Computed values

1. C7H7Cl2CuNO [P-1]: r²SCAN+rVV10 magnitude of e²qQ/h at the Cu site 55.7 MHz, highest Cu NQR frequency 28.2 MHz, O-site V<sub>zz</sub> -12.9 ×10²¹ V/m², quadrupole asymmetry parameter for oxygen 0.12, magnitude of e²qQ/h at the O site 8.00 MHz, highest O NQR frequency 2.39 MHz
2. Br<sub>9</sub>CsRb<sub>2</sub>Sb<sub>2</sub> [#164]: r²SCAN+rVV10 magnitude of e²qQ/h at the Rb site 0.223 MHz, highest Rb NQR frequency 0.111 MHz, Sb-site V<sub>zz</sub> -3.99 ×10²¹ V/m², quadrupole asymmetry parameter for antimony 0.00, magnitude of e²qQ/h at the Sb site 52.3 MHz, highest Sb NQR frequency 15.7 MHz
3. AuLaMgP<sub>2</sub> [#156]: r2SCAN magnitude of e²qQ/h at the Mg site 1.99 MHz, highest Mg NQR frequency 0.596 MHz
4. CrN<sub>4</sub>SrTh [#11]: r2SCAN magnitude of e²qQ/h at the Cr site 17.9 MHz, highest Cr NQR frequency 8.95 MHz, Th-site V<sub>zz</sub> 30.8 ×10²¹ V/m², quadrupole asymmetry parameter for thorium 0.60, magnitude of e²qQ/h at the Th site 2318 MHz, highest Th NQR frequency 655 MHz
5. Cu<sub>2</sub>HfIn<sub>2</sub>Pt<sub>2</sub>Zr [#115]: r2SCAN magnitude of e²qQ/h at the Zr site 1.95 MHz, highest Zr NQR frequency 0.585 MHz, Cu-site V<sub>zz</sub> 0.47 ×10²¹ V/m², quadrupole asymmetry parameter for copper 0.88, magnitude of e²qQ/h at the Cu site 2.51 MHz, highest Cu NQR frequency 1.40 MHz
6. La2Co2Ge2C [C2/m]: r2SCAN magnitude of e²qQ/h at the Co site 37.0 MHz, highest Co NQR frequency 7.56 MHz, Ge-site V<sub>zz</sub> 9.20 ×10²¹ V/m², quadrupole asymmetry parameter for germanium 0.13, magnitude of e²qQ/h at the Ge site 43.6 MHz, highest Ge NQR frequency 7.26 MHz
7. BaSrAs [P3m1]: r²SCAN+rVV10 magnitude of e²qQ/h at the Sr site 12.4 MHz, highest Sr NQR frequency 2.06 MHz, As-site V<sub>zz</sub> 3.53 ×10²¹ V/m², quadrupole asymmetry parameter for arsenic 0.00, magnitude of e²qQ/h at the As site 26.6 MHz, highest As NQR frequency 13.3 MHz
8. NiTaO4 [I41md]: r²SCAN+U magnitude of e²qQ/h at the Ta site 1709 MHz, highest Ta NQR frequency 364 MHz
9. RuScY<sub>2</sub> [#44]: r2SCAN magnitude of e²qQ/h at the Ru site 96.1 MHz, highest Ru NQR frequency 25.9 MHz
10. RbGeI2Br [Cm]: r²SCAN+rVV10 magnitude of e²qQ/h at the Ge site 9.74 MHz, highest Ge NQR frequency 1.62 MHz, I-site V<sub>zz</sub> 43.5 ×10²¹ V/m², quadrupole asymmetry parameter for iodine 0.02, magnitude of e²qQ/h at the I site 724 MHz, highest I NQR frequency 217 MHz
11. IrNTi<sub>2</sub> [#166]: r2SCAN magnitude of e²qQ/h at the N site 0.065 MHz, highest N NQR frequency 0.049 MHz
12. AsSbSe<sub>2</sub>Sn<sub>4</sub> [#10]: r²SCAN+rVV10 magnitude of e²qQ/h at the As site 25.3 MHz, highest As NQR frequency 12.9 MHz
13. melilite-type dicalcium magnesium disilicate: r2SCAN magnitude of e²qQ/h at the Mg site 2.21 MHz, highest Mg NQR frequency 0.663 MHz, Si-site V<sub>zz</sub> 3.81 ×10²¹ V/m², quadrupole asymmetry parameter for silicon 0.75
14. C<sub>7</sub>H<sub>7</sub>NO<sub>2</sub>S [#14]: r²SCAN+rVV10 magnitude of e²qQ/h at the S site 27.0 MHz, highest S NQR frequency 14.0 MHz
15. In<sub>2</sub>Rh<sub>4</sub>YZn [#123]: r2SCAN magnitude of e²qQ/h at the Zn site 0.803 MHz, highest Zn NQR frequency 0.241 MHz
16. F<sub>5</sub>MoSr [#15]: r²SCAN+U magnitude of e²qQ/h at the Mo site 4.53 MHz, highest Mo NQR frequency 1.22 MHz